Calculated properties

With scalar-relativistic MP2, we obtain for an isolated pair of neutral Ga and Ge atoms (lowest electronic state found, relative to the separate atoms) (remark: not checked against measurements) an interaction energy (1.3 Å apart) of 24.69 eV, an interaction energy (1.4 Å apart) of 15.54 eV, an interaction energy (1.5 Å apart) of 9.302 eV, an interaction energy (1.6 Å apart) of 5.273 eV, an interaction energy (1.8 Å apart) of 0.896 eV and an interaction energy (2 Å apart) of -1.160 eV.
With DD-PBE0, we obtain for interstitial H in amorphous InGaZnO4 (remark: a learned potential made the glass; not checked against measurements; leaves out levels buried in the valence band; some of its traps are shallow in r2SCAN, and may ionise in a larger cell) a standard deviation over sites of the filled Kohn-Sham defect level (charge -1, as a hydroxyl beside two trapped electrons) of 0.54 eV.
With r2SCAN+rVV10, we obtain for Gd-doped polar orthorhombic Hf0.5Zr0.5O2 (Pca2₁) with Gd on 6.25% of cation sites and charge-compensating vacancies on 1.56% of O sites ((111) film at +1% biaxial strain, one quasi-random Hf15Zr15Gd2O63 cell) a volume per cation site of 34.33 Å³, a mean polar displacement of the anions from their fluorite sites of 0.265 Å and a mean in-plane stress (positive if tensile) of 3.6 GPa.
Calculations on In replacing Sn (In_Sn) in cassiterite (tin dioxide) with DD-RSH-CAM (remark: a lower state may be missing; a further charge may be stable; this method missed its lab check) yield a lowest stable charge of -1 e.
Calculations on a S substitutional next to a S substitutional (S_Si–S_Si) in diamond cubic silicon (charge 0) with r2SCAN meta-GGA (remark: such values missed their lab check; one k-point can split like atoms by about 0.3 eV; the frozen core may make Si's shifts 10 to 20% too large) yield an initial-state Si 2p binding-energy shift from the perfect crystal (mean over 6 atoms 3.1 Å from the defect's centre) of 0.70 eV, an initial-state Si 2p binding-energy shift from the perfect crystal (mean over 4 atoms 4.0 Å from the defect's centre) of 0.15 eV and an initial-state Si 2p binding-energy shift from the perfect crystal (mean over 6 atoms 4.9 Å from the defect's centre) of 0.01 eV.
With LC-ωPBE-D3(BJ)/SMD//B3LYP-D4, we obtain for the aqueous cleavage of the Ge-O bond of Ge(OH)F2-OGe(OH)3 (a cluster model of GeO2) by water (3 further explicit waters, in pure water, associative path) (remark: this method missed its lab check; the change with temperature is unreliable) a log10 of the Eyring rate per bond in s⁻¹ (80 °C, in pure water) of 9.1 and a log10 of the Eyring rate per bond in s⁻¹ (160 °C, in pure water) of 8.1.
With transition-state theory on r2SCAN+rVV10, we obtain for the reaction CH3O3S* + H2O → MeSO3H + OH* at a full inhibitor layer of methanesulfonic acid (bound by MeSO3H → CH3SO3* + ½ H2; 6.1 per nm²) on bare W(110) slab (1.48 nm² cell, gas at 10 Pa) (remark: this method missed its lab check on layers' densities and losses; a higher saddle may lie on the way; a lower path may exist; includes a rearrangement of the surface; the top comes before the co-reactant splits) a Arrhenius activation energy of the reaction from the adsorbed state (250 °C) of 1.96 eV, a log10 of the prefactor of the reaction from the adsorbed state in s⁻¹ (250 °C) of 13.1 and a log10 of the rate constant of the reaction from the adsorbed state in s⁻¹ (250 °C) of -5.8.
With ωB97M-V/C-PCM//B3LYP-D4, we obtain for Ge–H bond cleavage in GeH3-H by HF in aqueous solution (3 further explicit waters, etchant at 1 mol/L, an alternative to the lowest path found, associative path) (remark: this method missed its lab check; ωB97M-V's barriers for Ge and SiGe are far above those from measured etch rates) a Gibbs energy barrier at 25 °C (largest rise from the reactants or any minimum reached first) of 170.7 kJ/mol.
With r2SCAN+rVV10, we obtain for polar orthorhombic (Pca21) Hf0.5Zr0.5O2 with Lu on 12.5% of the cation sites and compensating vacancies on 3.12% of the O sites (stress-free, one quasi-random Hf14Zr14Lu4O62 cell) (remark: not checked against measurements) a lattice constant a of 5.243 Å, a lattice constant b of 5.067 Å and a lattice constant c of 5.112 Å.
Calculations on tantalum- and nitrogen-doped TiO2 anatase (2 Ta in place of titanium and 2 N in place of oxygen in 8 formula units) (lowest arrangement found, stress-free) with r2SCAN+rVV10 (remark: this method missed its lab check; these methods wrongly put other TiO2 phases below rutile) yield an energy relative to the rutile phase of -27.9 meV per formula unit.
With rev-vdW-DF2, we obtain for cyclo[C(CH3)CH2CH2CH2CH2]* + * → cyclo[C(CH3)CH2CH2CH2CH]* + H* over Ru(0001) (remark: this method missed its lab check) an activation barrier from the adsorbed reactant of 0.33 eV.
Calculations on the gas-phase dissociation n-Si4H10⁺ → SiH3SiH2SiH2 + SiH3⁺ (parent molecule: tetrasilane) with ωB97M-V//ωB97X-D3(BJ) (remark: not checked against measurements) yield a dissociation energy at 0 K of 2.44 eV.
Calculations on the gas-phase reaction NbF5(NH3) → NbF5 + NH3 with ωB97M-V//PBE0-D3(BJ) (remark: not checked against measurements) yield a bond dissociation enthalpy at 298 K of 116.4 kJ/mol, a Gibbs energy of reaction at 298 K and 1 bar of 73 kJ/mol, a Gibbs energy of reaction at 500 K and 1 bar of 43 kJ/mol and a Gibbs energy of reaction at 700 K and 1 bar of 15 kJ/mol.
With DFT (PBEsol), we obtain for the rhodium telluride Rh3Te8 (#148) (r2SCAN structure) (remark: without dispersion, so weakly bound layers or chains may lie too far apart) a product ρλ of resistivity and mean free path (constant mean free path, along a) of 29.1 ×10⁻¹⁶ Ω m², a product ρλ of resistivity and mean free path (constant mean free path, along c) of 96.1 ×10⁻¹⁶ Ω m² and a product ρλ of resistivity and mean free path (constant mean free path, from the conductivity's mean over directions) of 38.0 ×10⁻¹⁶ Ω m².
Calculations on the reactant complex of the gas-phase reaction MoOF4 + SiH3OH → Mo(OSiH3)(OH)F4 (singlet; second reactant: a molecular model of a lone silanol, in its smallest model; surface modeled: silica) with ωB97X-D3(BJ) yield a H-O distance (bond that the reaction breaks) of 0.96 Å, a H-O Mayer bond order (bond that the reaction breaks) of 0.93, a Mo-O distance (bond that the reaction forms) of 2.36 Å, a Mo-O Mayer bond order (bond that the reaction forms) of 0.24, a H-O distance (bond that the reaction forms) of 4.50 Å and a H-O Mayer bond order (bond that the reaction forms) of 0.00.
Calculations on tricarbonyl(1,3-cyclohexadiene)ruthenium adsorbed on NH2/NH-terminated amorphous Si3N4 (4.3 NH2/nm², 4.3 NH/nm²) (1.16 nm² cell, gas at 10 Pa) with transition-state theory on HSE06-D3(BJ)//r2SCAN+rVV10 (remark: not checked against measurements; one patch of a glass that a learned potential made; the slab has a lower form) yield a log10 of the equilibrium fractional coverage by the intact molecule, ignoring reactions (250 °C) of -6.0.
With r2SCAN ΔSCF on r2SCAN+rVV10 geometries, we obtain for a C atom (in C4F5; bonded to 2 F and C, and to C of the surface) of reacted hexafluorobutadiene (split into C5H3F5 (with CH3 from the slab, with no bond to the surface) and F (on Si)) on CH3-functionalized a-SiO2 with 4.1 Si-CH3 sites per nm² (coverage 0.69 per nm²) (remark: its lab check passed, but had no case like this; one small patch, and a learned potential made the glass; other products may be lower) a core-level C 1s binding energy (from the vacuum level of the adsorbate-free surface, calibrated to one measured line) of 295.70 eV.
With rev-vdW-DF2, we obtain for the band of the antisymmetric Ti-N stretch of NH bonded to three Ti (mixed with the skeletal bend at NH bonded to three Ti; 6 modes per cell) on TiN(111), with a full layer of NH in the places of the next N (0.9 nm² cell) (remark: an idealized termination) a mean length of the stretching bonds of 2.037 Å.
With ωB97M-V//ωB97X-D3(BJ), we obtain for anion dissociation (SnH2(NH2)⁻ → SnH(NH2)⁻ + H, gas phase) (remark: not checked against measurements) a dissociation energy at 0 K of 2.77 eV.
Calculations on solid HgI2 (molecular crystal, space group Cmc21, 2 formula units per primitive cell) with r2SCAN+rVV10//rev-vdW-DF2 (remark: the same calculation in rev-vdW-DF2 missed its lab check on differences between like compounds; melting and decomposition are ignored) yield a log10 of the vapor pressure in Pa (25 °C) of -2.4, a log10 of the vapor pressure in Pa (100 °C) of 0.6, a log10 of the vapor pressure in Pa (150 °C) of 2.0, a log10 of the vapor pressure in Pa (200 °C) of 3.1 and a sublimation temperature at a vapor pressure of 1 Torr of 426 K.
Calculations on the P–P pair (neutral atoms, isolated) (lowest electronic state found, classical scattering by the repulsive part of the potential, by centre-of-mass energy) with scalar-relativistic LDA (remark: not checked against measurements) yield a momentum-transfer cross section (at 100 eV) of 2.97 Å², a momentum-transfer cross section (at 300 eV) of 1.59 Å², a momentum-transfer cross section (at 1000 eV) of 0.723 Å² and a momentum-transfer cross section (at 3000 eV) of 0.296 Å².
Calculations on a free pair of neutral rhodium and osmium atoms (lowest electronic state found, classical scattering by the repulsive part of the potential, by centre-of-mass energy) with scalar-relativistic LDA (remark: not checked against measurements) yield a momentum-transfer cross section (at 100 eV) of 4.76 Å², a momentum-transfer cross section (at 300 eV) of 3.29 Å², a momentum-transfer cross section (at 1000 eV) of 1.98 Å² and a momentum-transfer cross section (at 3000 eV) of 1.13 Å².
With RPBE on rescaled r2SCAN geometries, we obtain for a suspended (112)-oriented film, 1.09 nm in thickness, of NbP (niobium phosphide) (#109) (10 atomic layers, unlike faces with the top one Nb-terminated) (remark: functionals differ widely on its moments) a density of states at the Fermi level of 0.446 states/(eV atom).
Calculations on Mn replacing Si (Mn_Si) in MoSi2 (molybdenum disilicide) (#139) with DFT (PBEsol) (remark: not checked against measurements) yield a formation energy relative to that of Mn's most stable site (extreme Mo-rich limit, where a native defect costs no energy) of 0.00 eV, a formation energy relative to that of Mn's most stable site (extreme Si-rich limit, where a native defect costs no energy) of 6.02 eV and a formation energy relative to that of Mn's most stable site (chemical potentials midway between their two extremes) of 1.70 eV.
Calculations on the gas-phase dissociative electron attachment e⁻ + Ir(acac)2 → Ir(acac) + acac⁻ (acac: acetylacetonato) with r2SCAN-D4//ωB97X-D3(BJ) (remark: not checked against measurements) yield a thermochemical threshold energy at 0 K of 2.44 eV.
Calculations on an O atom (neighbours Zn at 1.97 Å (which has 4 O), Zn at 2.03 Å (4 O), Zn at 2.15 Å (4 O), In at 2.19 Å (4 O); 3.52 Å from the defect) at an O vacancy (charge +1; the missing O was bonded to 2 In and 1 Zn; nearest metals Zn at 1.8 Å, In at 2.2 Å, In at 2.3 Å, Zn at 3.2 Å and Zn at 3.3 Å) in indium zinc oxide (amorphous, 1 In per 3 Zn) with LAK on r2SCAN geometries (remark: a learned potential made the glass; it may ionize in a larger cell; this form is never the stable one in HSE06) yield a net s spin on the atom (in its PAW sphere) of 0.005 electrons and a net p spin on the atom (in its PAW sphere) of 0.058 electrons.
Calculations on an anatase-phase TiO2/GeO2 superlattice with (001) interfaces (3 and 1 cation planes in turn, stress-free, space group P-4m2, the ideal anatase cell's axes a ≤ b, single domain at 0 K and fixed strain) with DFT (PBEsol) (remark: the same calculation in r2SCAN+rVV10 missed its lab check) yield a permittivity between fields of ±1 MV/cm (normal to the layers) of 18.2, a polarization induced by 1 MV/cm (normal to the layers) of 1.52 μC/cm² and an energy density stored at 1 MV/cm (normal to the layers) of 0.77 J/cm³.
Calculations on an As atom (bonded to 2 Al at 2.42 to 2.47 Å and 2 Ga at 2.55 to 2.56 Å; 0.7 Å into the GaAs from the interface) in a stack of overlayer of Al2O3 on (001)-oriented GaAs terminated by arsenic atoms with r2SCAN ΔSCF on HSE06 geometries (remark: atoms' shifts narrowly missed their lab check; one small model of the interface) yield a core-level As 3d binding-energy shift (relative to the mean line inside the GaAs) of 0.29 eV.
Calculations on gaseous AsFBr (name: bromofluoroarsenic) with r2SCAN-D4//ωB97X-D3(BJ) (remark: not checked against measurements) yield a vertical ionization energy of 8.80 eV, an adiabatic ionization energy of 8.71 eV and a vertical electron affinity of 1.20 eV.
With DFT-LDA, we obtain for Sc-doped polar orthorhombic Hf0.5Zr0.5O2 (Pca2₁) with Sc on 12.5% of cation sites and charge-compensating vacancies on 3.12% of O sites ((001) film at +2% biaxial strain, one quasi-random Hf14Zr14Sc4O62 cell, single domain, axis 1 the long one and 3 along the polarization as counted from fluorite) (remark: not checked against measurements) a piezoelectric constant d33,f of a clamped film (along its normal) of -3.84 pm/V.
With r2SCAN+rVV10 with PBEsol's Born charges and ε∞, we obtain for rutile-type TiO2 ((101) film at -2% biaxial strain, space group P21/c, the ideal rutile cell's axes, single domain at 0 K and fixed strain) (remark: this method missed its lab check; functionals disagree over twofold along one direction; undoped rutile TiO2 comes out much too soft) a lowest principal static permittivity of 147, a middle principal static permittivity of 161 and a highest principal static permittivity of 296.
Calculations on an O vacancy near the interface of HfO2/SiO2 on Si(001) (1.6 Å into the amorphous HfO2 from interface 2, the first interface of SiO2 with HfO2, at a site bonded to 3 Hf) with HSE06 hybrid DFT (remark: one site in one model; one charge is only metastable; the glass itself may hold the carrier; the defect moves or rebonds away from this site; this method missed its lab check; includes rebonding) yield a vertical level above valence band of Si (charge -1 to 0) of 0.39 eV and a mass-weighted displacement ΔQ between the charge states (0/-1) of 17.0 amu^½ Å.